DFT results

r²SCAN gives a neutral Zn vacancy in Hf2ZnC in P21/m (32-atom cell, from the pure elements) a defect formation energy of 2.16 eV.
r2SCAN+D3(BJ) predicts that a Bi_Hf center in HfSnSe2Te2 in P-3m1, trigonal (1 in every 4 substituted) has a DOS within ~0.4 eV of EF of 0.218 states/eV per atom.
r²SCAN predicts that a Ca_Al⁰ center in CaCu2Al in P6_3/mmc, hexagonal (32-atom supercell) has a DOS within ~0.4 eV of EF of 0.444 states/eV per atom.
HSE gives Ge substituting for Ti in LiNbO3-type MgTiO3 in R3c (1 in 8) a calculated largest spacing between adjacent energy levels near the Fermi level of 4.993 eV and a calculated energy of the lowest unoccupied state relative to the highest occupied state of 4.993 eV. Experimentally, undoped MgTiO3 (R-3) has a band gap of 3.7 eV (298 K).
PET-MAD-S 1.6 (machine-learned potential) predicts that a Sb_Se center in ordered ZnS0.75Se0.25 in P6_3mc, hexagonal (1 in every 6 substituted) has a substitution energy of 2.74 eV.
DFT-LDA gives CdZn2Se3(010) surface in Cc, monoclinic (12.3 Å thin film) a calculated band-gap energy of 1.28 eV.
r2SCAN+D3(BJ) gives a Se_S⁰ center (next to 2 Hf and 1 Ti) in HfTiS2Se2 in Pm, monoclinic (24-atom supercell) a mean outward NN displacement Δr around the defect of 0.022 angstrom and a maximum host-atom displacement of 0.030 angstrom.
TM predicts that Zn substituting for Fe in Heusler FeCo2Ge in Fm-3m (1 in 8) has a DOS within ~0.4 eV of EF of 0.539 states/eV per atom, a spin polarisation near the Fermi level of -35.25 %, a total spin magnetic moment of the cell of 41.91 μB and a max. atomic spin moment ms of 2.925 μB.
r²SCAN gives Al substituting for In (site 4 of 6) in In2PSb in Pm (1 in 12) a calculated energy of the lowest unoccupied state relative to the highest occupied state of 0.129 eV.
DFT-LDA gives ZrTiSe4 in P2/m (remark: doubtful: it includes the strain energy of another functional's geometry) a mixing enthalpy with respect to P-3m1 TiSe2 and P-3m1 ZrSe2 of 23.20 meV atom⁻¹.
r²SCAN predicts that the (100) surface of SrRh2As2 in P21/c (8.4 Å film) has a mean nearest-neighbour distance of 2.551 angstrom, a distance between the top and bottom atomic planes of the slab of 6.660 angstrom and a minimum interatomic distance of 2.349 angstrom.
SevenNet-0 (machine-learned potential) predicts that PtSnS in Pca21 has a lowest q = 0 optical phonon frequency ν_opt (minus sign if imaginary) of 57.35 cm^-1.